Computed values

formula, symmetry, case, theory, remark, result
Fe5Ir, Amm2, applied [100]–[001] shear of +0.75%, r2SCAN, -, N(E) within ~0.2 eV of E_F 1.127 states/eV per atom; spin polarization P close to the Fermi level -43.05 %
Au2GeO3, Imm2, -, PBEsol, -, N(E) within ~0.2 eV of E_F 0.149 states/eV per atom
CaRhCoP2, I-4m2, +0.75% biaxial strain in the (100) plane, PBEsol, -, N(E) within ~0.2 eV of E_F 0.632 states/eV per atom; spin polarization P close to the Fermi level 14.65 %; maximum local spin moment 0.464 μB; strain energy 1.222 meV atom⁻¹; mean in-plane stress σ_∥ (positive = tensile) 1.904 GPa
Zn6CAs2, P-31m, at 10 GPa, PBEsol, -, N(E) within ~0.2 eV of E_F 0.173 states/eV per atom
BaBiSeS, R3m, -, WC, -, N(E) within ~0.2 eV of E_F 0.465 states/eV per atom; average Fermi velocity 4.524 10⁵ m/s
CoNiAl6, P-6m2, -, r2SCAN, -, N(E) within ~0.2 eV of E_F 0.302 states/eV per atom
ScP, Fm-3m, fixed GaP cell, TPSS, -, N(E) within ~0.2 eV of E_F 0.125 states/eV per atom
InGa3N3Sb, Cm, "+2.4% (001) biaxial strain, out-of-plane dimension fixed", r2SCAN, doubtful, N(E) within ~0.2 eV of E_F 0.139 states/eV per atom; strain energy 8.319 meV atom⁻¹
Cd2NF, I4_1/amd, -, PBEsol, -, N(E) within ~0.2 eV of E_F 0.101 states/eV per atom
Nb3Au, Pm-3n, "biaxial ε_∥ = -3.6%, (001) plane", PBEsol, -, N(E) within ~0.2 eV of E_F 1.321 states/eV per atom; strain energy 63.46 meV atom⁻¹; mean in-plane stress σ_∥ (positive = tensile) -17.43 GPa
fluorite-type PtAl2, Fm-3m, +1% uniaxial strain along [111], LDA, -, N(E) within ~0.2 eV of E_F 0.391 states/eV per atom; average Fermi velocity 9.989 10⁵ m/s; strain energy 0.851 meV atom⁻¹; longitudinal stress in uniaxial tension (+) or compression (−) 1.416 GPa
Y3GeN, Pm-3m, -, HSE06, -, N(E) within ~0.2 eV of E_F 0.450 states/eV per atom
TiMo4, C2/m, -, PBEsol, -, N(E) within ~0.2 eV of E_F 0.605 states/eV per atom
LaCoAl6, P4/mmm, -, PBEsol, -, N(E) within ~0.2 eV of E_F 0.416 states/eV per atom
Al4Co, Cmmm, -, mBEEF, -, N(E) within ~0.2 eV of E_F 0.265 states/eV per atom
MoAu8, I4/mmm, -, vdW-DF-cx, -, N(E) within ~0.2 eV of E_F 0.768 states/eV per atom; spin polarization P close to the Fermi level 6.05 %; maximum local spin moment 1.357 μB
Sc3Au4, I4/mmm, -, LDA, -, N(E) within ~0.2 eV of E_F 0.889 states/eV per atom
CaSc2Pt3, P4/mmm, under uniaxial strain of -3% in the [001] direction, r2SCAN, -, N(E) within ~0.2 eV of E_F 0.526 states/eV per atom; strain energy 6.013 meV atom⁻¹; longitudinal stress in uniaxial tension (+) or compression (−) -3.678 GPa
Fe, Fm-3m, -, PBEsol, -, N(E) within ~0.2 eV of E_F 1.631 states/eV per atom; average Fermi velocity 3.772 10⁵ m/s; spin polarization P close to the Fermi level -8.82 %
Fe3Co2Al3, R3m, at 3 GPa, r2SCAN, doubtful, N(E) within ~0.2 eV of E_F 0.577 states/eV per atom; spin polarization P close to the Fermi level -17.87 %; maximum local spin moment 2.724 μB
PrAuAl3, I4mm, -, PBEsol, doubtful, N(E) within ~0.2 eV of E_F 1.739 states/eV per atom
Ge2MnTe4, R-3m, "biaxial ε_∥ = +0.5%, (0001) plane", r2SCAN+rVV10, -, N(E) within ~0.2 eV of E_F 0.417 states/eV per atom; spin polarization P close to the Fermi level 58.95 %; maximum local spin moment 3.904 μB; mean in-plane stress σ_∥ (positive = tensile) 0.467 GPa
ScTa2Ga4, I4/mmm, "biaxial ε_∥ = +1.5%, (001) plane", PBEsol, -, N(E) within ~0.2 eV of E_F 0.408 states/eV per atom; strain energy 6.560 meV atom⁻¹; mean in-plane stress σ_∥ (positive = tensile) 4.110 GPa
Hf3SnC4, Pm, -, WC, -, N(E) within ~0.2 eV of E_F 0.377 states/eV per atom
UCo5Si3, P4/mmm, "biaxial ε_∥ = +0.75%, (001) plane", AM05, -, N(E) within ~0.2 eV of E_F 1.659 states/eV per atom; spin polarization P close to the Fermi level 24.76 %; maximum local spin moment 1.243 μB
ZrRhPdPt, Pmmm, -, LDA, -, N(E) within ~0.2 eV of E_F 0.721 states/eV per atom; average Fermi velocity 3.471 10⁵ m/s
YGa, Cmcm, under uniaxial strain of -1% in the [100] direction, BEEF-vdW, -, N(E) within ~0.2 eV of E_F 0.871 states/eV per atom; average Fermi velocity 2.921 10⁵ m/s
Sr2MgGa3, Cm, -, GAM, -, N(E) within ~0.2 eV of E_F 0.489 states/eV per atom
MoAlO2, R-3m, at 12 GPa, mBEEF, -, N(E) within ~0.2 eV of E_F 0.234 states/eV per atom; average Fermi velocity 7.035 10⁵ m/s
Pb3Se4, C2/m, fixed Sn3Se4 cell, HSE06, -, N(E) within ~0.2 eV of E_F 0.353 states/eV per atom
Sn2Cd2SeTe3, I4/mmm, fixed Sn2Ge2SeTe3 cell, PBEsol, -, N(E) within ~0.2 eV of E_F 0.248 states/eV per atom
Pd4PtTe, C2/m, -, MGGAC, -, N(E) within ~0.2 eV of E_F 0.737 states/eV per atom